Calculated properties

PET-OMat-S (machine-learned potential) run on tetragonal SrNiGeN (P4/nmm) finished: average volume per atom = 16.7 Å³ per atom